{"compound": "α-copper(I) azide", "system": "on the r2SCAN structure", "method": "r2SCAN with independent particles and r2SCAN's gap", "high-frequency relative permittivity": 6.47}